{"compound": "N vacancy with added H and F near the interface of Al2O3 on GaN(0001)", "system": "interface 1 (Al₂O₃ on Ga-polar GaN(0001)), 1.5 Å into the GaN", "method": "DFT-HSE06", "remark": "one site in one model", "M_tot (spin) for charge state -2 [Bohr magnetons]": 1, "maximum on-site spin moment from Hirshfeld partitioning, on Ga, charge state -2 [Bohr magnetons]": 0.17}
{"compound": "O vacancy plus Cl close to the interface between amorphous HfO₂ and a WSe₂ monolayer", "system": "in the amorphous HfO₂, 2.0 Å away from interface 1", "method": "HSE06+D3(BJ)", "remark": "one site in one model", "M_tot (spin) for charge state +1 [Bohr magnetons]": 0.00, "closest-neighbor bond length of the Cl atom, to Hf, charge state +1 [angstrom]": 2.558, "partial charge of the chlorine atom from intrinsic atomic orbitals, charge state +1 [e]": -0.29}
{"compound": "V_O carrying 2 extra F atoms near the amorphous SiO₂/orthorhombic HfO₂(100) interface", "system": "depth into orthorhombic HfO₂ from interface 1: 0.7 Å", "method": "DFT-HSE06", "remark": "one site in one model", "M_tot (spin) for charge state +2 [Bohr magnetons]": 0.00}
{"compound": "missing Si atom close to the Si₂N₂O/Si(001) heterointerface", "system": "Δz = 3.5 Å into Si from interface 2, site with coordination 4 (all Si)", "method": "DFT-HSE06", "remark": "one site in one model; its rebonding leaves an atom further out short of a bond", "M_tot (spin) for charge state +2 [Bohr magnetons]": 0.00, "d_min(Si–Si) across the vacancy, q = +2 [angstrom]": 2.42}
{"compound": "Re on In's site in free-standing monolayer InSe", "method": "DFT-HSE06", "remark": "such sites, shapes and spins missed their lab check", "net spin magnetic moment (q = +2) [Bohr magnetons]": 2, "minimum Re–Se distance for defect charge +2 [angstrom]": 2.32, "net Bader charge of Re in the +2 charge state [e]": 0.68, "net spin magnetic moment (q = +1) [Bohr magnetons]": 3, "minimum Re–Se distance for defect charge +1 [angstrom]": 2.39, "net Bader charge of Re in the +1 charge state [e]": 0.64}
{"compound": "carbon in place of silicon close to where SiO₂ meets the polar surfaces of the 4H polytype of SiC", "system": "C-face (0001̄) 4H-SiC/a-SiO₂ interface 2, site 1.3 Å into the SiO₂, bonded to 4 O", "method": "DFT-HSE06", "remark": "one site in one model", "M_tot (spin) for charge state +2 [Bohr magnetons]": 0.00, "closest-neighbor bond length of the C atom, to O, charge state +2 [angstrom]": 1.272, "partial charge of the carbon atom from intrinsic atomic orbitals, charge state +2 [e]": 0.80}
{"compound": "one N atom on an unsupported monolayer of h-BN perforated by a six-atom, one-ring pore with 6 singly H-capped rim atoms", "system": "in its as-landed position", "method": "r²SCAN+rVV10", "total spin magnetic moment [Bohr magnetons]": 1}
{"compound": "single oxygen vacancy flanked by 2 N that substitute for 2 O, near the interface of amorphous SiO₂ on amorphous InGaZnO₄", "system": "in the amorphous InGaZnO₄, 3.3 Å away from interface 1", "method": "DFT-HSE06", "remark": "one site in one model", "M_tot (spin) for charge state +2 [Bohr magnetons]": 0.00}
{"compound": "N on O's site near the interface of amorphous HfO2 on amorphous InGaZn4O7", "system": "5.5 Å into the amorphous HfO2 from interface 2, at a site bonded to 4 Hf", "method": "DFT-HSE06", "remark": "one site in one model", "M_tot (spin) for charge state +4 [Bohr magnetons]": 1, "closest-neighbor bond length of the N atom, to O, charge state +4 [angstrom]": 1.309, "partial charge of the nitrogen atom from intrinsic atomic orbitals, charge state +4 [e]": 0.07, "maximum on-site spin moment from Hirshfeld partitioning, on N, charge state +4 [Bohr magnetons]": 0.55}
{"compound": "missing Si atom close to the Si₄O₅N₂/Si(001) heterointerface", "system": "Δz = 2.1 Å into Si from interface 1, site with coordination 4 (all Si)", "method": "DFT-HSE06", "remark": "one site in one model; a broken-symmetry spin state", "M_tot (spin) for charge state 0 [Bohr magnetons]": 0.00, "d_min(Si–Si) across the vacancy, q = 0 [angstrom]": 2.74, "maximum on-site spin moment from Hirshfeld partitioning, on Si, charge state 0 [Bohr magnetons]": 0.53}
{"compound": "dangling bond on a Ga atom bonded to three N, with F added, near the interface of Si₃N₄ on GaN(11̄00)", "system": "d_int = 0.6 Å (in GaN, from interface #1)", "method": "DFT-HSE06", "remark": "one site in one model; the passivant also bonds to other atoms", "M_tot (spin) for charge state +1 [Bohr magnetons]": 1, "closest-neighbor bond length of the F atom, to Ga, charge state +1 [angstrom]": 1.845, "partial charge of the fluorine atom from intrinsic atomic orbitals, charge state +1 [e]": -0.49, "maximum on-site spin moment from Hirshfeld partitioning, on N, charge state +1 [Bohr magnetons]": 0.50}
{"compound": "H_i in the interface region of Al₂O₃ on As-terminated GaAs(001)", "system": "3.5 Å into the amorphous Al2O3 from interface 2, the lower As-terminated (001) face of GaAs against Al2O3, bonded to 1 O at charge +1, bonded to 1 Al at charge -1", "method": "DFT-HSE06", "remark": "one site in one model", "M_tot (spin) for charge state -1 [Bohr magnetons]": 0.00, "closest-neighbor bond length of the H atom, to Al, charge state -1 [angstrom]": 1.612, "partial charge of the hydrogen atom from intrinsic atomic orbitals, charge state -1 [e]": -0.26}
{"compound": "Si on Hf's site near the interface of orthorhombic Hf0.5Zr0.5O2(100) on amorphous SiO2", "system": "0.1 Å into the amorphous SiO2 from interface 1, at a site bonded to 6 O", "method": "DFT-HSE06", "remark": "one site in one model", "M_tot (spin) for charge state 0 [Bohr magnetons]": 0.00, "closest-neighbor bond length of the Si atom, to O, charge state 0 [angstrom]": 1.610, "partial charge of the silicon atom from intrinsic atomic orbitals, charge state 0 [e]": 1.78}
{"compound": "O vacancy with 2 N in place of 2 O beside it near the interface of amorphous Al2O3 on ZnO(11-20)", "system": "in the amorphous Al₂O₃, 0.5 Å away from interface 1", "method": "DFT-HSE06", "remark": "one site in one model", "M_tot (spin) for charge state +1 [Bohr magnetons]": 1, "maximum on-site spin moment from Hirshfeld partitioning, on N, charge state +1 [Bohr magnetons]": 0.78}
{"compound": "N_O near the a-Al₂O₃/a-InGaZnO₄ interface", "system": "distance to interface 2 = 1.8 Å, in a-InGaZnO₄, nearest neighbors 2 × In, 2 × Zn", "method": "DFT-HSE06", "remark": "one site in one model", "M_tot (spin) for charge state 0 [Bohr magnetons]": 1, "closest-neighbor bond length of the N atom, to Zn, charge state 0 [angstrom]": 1.887, "partial charge of the nitrogen atom from intrinsic atomic orbitals, charge state 0 [e]": -1.05, "maximum on-site spin moment from Hirshfeld partitioning, on N, charge state 0 [Bohr magnetons]": 0.74}
{"compound": "Si dangling bond (backed by three N) with the Si replaced by P, near the interface of Si₃N₄ on the polar faces of Al₀.₂₅Ga₀.₇₅N", "system": "amorphous Si₃N₄ on Al₀.₂₅Ga₀.₇₅N(0001̄) (N face), interface no. 2, 5.1 Å from the interface into the Si₃N₄", "method": "DFT-HSE06", "remark": "one site in one model", "M_tot (spin) for charge state 0 [Bohr magnetons]": 0.00, "closest-neighbor bond length of the P atom, to N, charge state 0 [angstrom]": 1.675, "partial charge of the phosphorus atom from intrinsic atomic orbitals, charge state 0 [e]": 0.98}
{"compound": "S on As's site in free-standing monolayer arsenene (buckled honeycomb)", "method": "DFT-HSE06", "remark": "such sites, shapes and spins missed their lab check", "net spin magnetic moment (q = -1) [Bohr magnetons]": 0.0, "minimum S–As distance for defect charge -1 [angstrom]": 2.27, "net Bader charge of S in the -1 charge state [e]": -0.63}
{"compound": "a Si vacancy with added 2 H near the interface of SiO2 on Si0.75Ge0.25(001) strained to Si", "system": "3.5 Å into the Si0.75Ge0.25 from interface 1", "method": "DFT-HSE06", "remark": "one site in one model", "M_tot (spin) for charge state 0 [Bohr magnetons]": 0.00}
{"compound": "H_i point defect near the interface of a-ZrO₂ on a-Al₂O₃", "system": "z = 4.7 Å into a-Al₂O₃ (z = 0 at interface 2), nearest bonded atoms 1 O at q = +1 and 2 Al at q = -1", "method": "DFT-HSE06", "remark": "one site in one model", "M_tot (spin) for charge state 0 [Bohr magnetons]": 1, "partial charge of the hydrogen atom from intrinsic atomic orbitals, charge state 0 [e]": 0.03, "maximum on-site spin moment from Hirshfeld partitioning, on H, charge state 0 [Bohr magnetons]": 0.38}
{"compound": "Co on Si's site near the interface of pseudomorphic Si0.75Ge0.25 on Si(001)", "system": "depth 2.1 Å in Si₀.₇₅Ge₀.₂₅ from interface 1, 4 Si nearest neighbours", "method": "DFT-HSE06", "remark": "one site in one model", "M_tot (spin) for charge state -2 [Bohr magnetons]": 3, "closest-neighbor bond length of the Co atom, to Si, charge state -2 [angstrom]": 2.307, "partial charge of the cobalt atom from intrinsic atomic orbitals, charge state -2 [e]": 0.77, "maximum on-site spin moment from Hirshfeld partitioning, on Co, charge state -2 [Bohr magnetons]": 2.25}
{"compound": "Sn on Zn's site near the interface of amorphous Al2O3 on amorphous InGaZn4O7", "system": "1.4 Å into the amorphous InGaZn4O7 from interface 2, at a site bonded to 4 O", "method": "DFT-HSE06", "remark": "one site in one model", "M_tot (spin) for charge state +1 [Bohr magnetons]": 1, "closest-neighbor bond length of the Sn atom, to O, charge state +1 [angstrom]": 2.024, "partial charge of the tin atom from intrinsic atomic orbitals, charge state +1 [e]": 1.42, "maximum on-site spin moment from Hirshfeld partitioning, on Sn, charge state +1 [Bohr magnetons]": 0.34}
{"compound": "O dangling bond (backed by three Hf) with F in place of the O near the interface of amorphous HfO2 on monolayer MoS2", "system": "in the amorphous HfO₂, 2.0 Å away from interface 1", "method": "HSE06+D3(BJ)", "remark": "one site in one model", "M_tot (spin) for charge state 0 [Bohr magnetons]": 0.00, "closest-neighbor bond length of the F atom, to Hf, charge state 0 [angstrom]": 2.220, "partial charge of the fluorine atom from intrinsic atomic orbitals, charge state 0 [e]": -0.56}
{"compound": "interface-adjacent H interstitial at the coherent Al₀.₅Ga₀.₅N/GaN(0001) heterointerface", "system": "depth 6.3 Å in Al₀.₅Ga₀.₅N from interface 1, GaN Ga-face (0001) contacting Al₀.₅Ga₀.₅N, coordination 1 Ga + 1 N (q = +1) and 2 Al + 1 Ga (q = -1)", "method": "DFT-HSE06", "remark": "one site in one model", "M_tot (spin) for charge state +1 [Bohr magnetons]": 0.00, "closest-neighbor bond length of the H atom, to N, charge state +1 [angstrom]": 1.006, "partial charge of the hydrogen atom from intrinsic atomic orbitals, charge state +1 [e]": 0.24}
{"compound": "one Cl atom on free-standing monolayer h-BN with a six-atom hole (one ring)", "system": "in its as-landed position", "method": "HSE06-D3(BJ) on r²SCAN+rVV10 geometries", "total spin magnetic moment [Bohr magnetons]": 1, "calculated gap between the highest occupied and lowest unoccupied states at Γ for a sheet supercell of 66 atoms [eV]": 2.03}
{"compound": "V_Ge near the interface of HfO₂/SiO₂ on Si₀.₅Ge₀.₅(001) strained to Si", "system": "1.7 Å deep in Si₀.₅Ge₀.₅, measured from interface 1 (upper (001) face of Si₀.₅Ge₀.₅ against SiO₂), 4 Si neighbours", "method": "DFT-HSE06", "remark": "one site in one model", "M_tot (spin) for charge state -1 [Bohr magnetons]": 1, "d_min(Si–Si) across the vacancy, q = -1 [angstrom]": 3.15, "maximum on-site spin moment from Hirshfeld partitioning, on Si, charge state -1 [Bohr magnetons]": 0.24}
{"compound": "V_O near the Al₂O₃/In₀.₅Ga₀.₅As(001) interface (As-terminated In₀.₅Ga₀.₅As)", "system": "a-Al₂O₃ region, 1.8 Å from interface 1 (top face of As-terminated In₀.₅Ga₀.₅As(001) facing Al₂O₃), 4-fold coordinated to Al", "method": "DFT-HSE06", "remark": "one site in one model; the carrier is trapped on other atoms nearby", "M_tot (spin) for charge state +1 [Bohr magnetons]": 1, "d_min(Al–Al) across the vacancy, q = +1 [angstrom]": 2.62, "maximum on-site spin moment from Hirshfeld partitioning, on As, charge state +1 [Bohr magnetons]": 0.64}
{"compound": "tungsten substituting for gallium together with added hydrogen near the amorphous Al₂O₃/amorphous InGa₃Zn₂O₈ interface", "system": "in the amorphous InGa₃Zn₂O₈, 6.4 Å away from interface 1", "method": "DFT-HSE06", "remark": "one site in one model", "M_tot (spin) for charge state +4 [Bohr magnetons]": 0.00}
{"compound": "Ca on Mo's site in free-standing monolayer 2H-MoS2", "method": "DFT-HSE06", "remark": "such sites, shapes and spins missed their lab check", "net spin magnetic moment (q = +1) [Bohr magnetons]": 1, "minimum Ca–S distance for defect charge +1 [angstrom]": 2.63, "net Bader charge of Ca in the +1 charge state [e]": 1.37, "minimum Ca–S distance for defect charge 0 [angstrom]": 2.63, "net Bader charge of Ca in the 0 charge state [e]": 1.36, "net spin magnetic moment (q = -1) [Bohr magnetons]": 1}
{"compound": "near-interface germanium interstitial in HfO₂/SiO₂/strained Si₀.₇₅Ge₀.₂₅(001) (lattice-matched in plane to Si)", "system": "0.9 Å into the Si0.75Ge0.25 from interface 4, the lower (001) face of Si0.75Ge0.25 against SiO2, bonded to 3 O at charge +2, bonded to 2 Si at charge -1", "method": "DFT-HSE06", "remark": "one site in one model", "M_tot (spin) for charge state -1 [Bohr magnetons]": 1, "closest-neighbor bond length of the Ge atom, to Si, charge state -1 [angstrom]": 2.270, "partial charge of the germanium atom from intrinsic atomic orbitals, charge state -1 [e]": -0.32, "maximum on-site spin moment from Hirshfeld partitioning, on Ge, charge state -1 [Bohr magnetons]": 0.41}
{"compound": "an N vacancy with added H near the interface of Al2O3 on Al0.25Ga0.75N(0001)", "system": "1.5 Å into the Al0.25Ga0.75N from interface 1, the Ga face, (0001), of Al0.25Ga0.75N against Al2O3", "method": "DFT-HSE06", "remark": "one site in one model", "M_tot (spin) for charge state 0 [Bohr magnetons]": 0.00, "closest-neighbor bond length of the H atom, to Ga, charge state 0 [angstrom]": 1.615, "partial charge of the hydrogen atom from intrinsic atomic orbitals, charge state 0 [e]": -0.20}
{"compound": "Al_Si substitutional defect near the SiO₂/Al₀.₂₅Ga₀.₇₅N interface, polar-face model", "system": "1.3 Å deep in a-SiO₂ on N-face Al₀.₂₅Ga₀.₇₅N (0001̄), interface 2, 1 N + 3 O neighbours", "method": "DFT-HSE06", "remark": "one site in one model", "M_tot (spin) for charge state -1 [Bohr magnetons]": 0.00, "closest-neighbor bond length of the Al atom, to O, charge state -1 [angstrom]": 1.686, "partial charge of the aluminum atom from intrinsic atomic orbitals, charge state -1 [e]": 1.30}
{"compound": "interstitial Si near the interface of HfO2/SiO2 on Si(001)", "system": "1.3 Å into the amorphous HfO2 from interface 2, the first interface of SiO2 with HfO2, bonded to 1 Hf + 3 O at charge +2, bonded to 3 O + 1 Si at charge 0", "method": "DFT-HSE06", "remark": "one site in one model; its depth differs with its charge", "M_tot (spin) for charge state +1 [Bohr magnetons]": 1, "closest-neighbor bond length of the Si atom, to O, charge state +1 [angstrom]": 1.629, "partial charge of the silicon atom from intrinsic atomic orbitals, charge state +1 [e]": 1.03, "maximum on-site spin moment from Hirshfeld partitioning, on Hf, charge state +1 [Bohr magnetons]": 0.36}